Task: estimate the LDA result for Ir8Al7Co [Fd-3m] (far pair).
Answer: DOS near EF (about ±0.4 eV) 0.456 states/eV per atom, spin polarisation near the Fermi level -35.28 %, total spin moment ms of the cell 4.797 μB and highest spin magnetic moment among all atomic sites 1.629 μB